Q: What does DFT (r2SCAN) give for the (110) surface of WAs2 (Cmc21) (12.6 Å film)?
A: The surface energy is 1.80 J/m².